DFT results

| compound | space group | functional | E_form [eV/atom] |
|---|---|---|---|
| Sr2IrH5 | I4mm | hybrid DFT (HSE06) | -0.69 |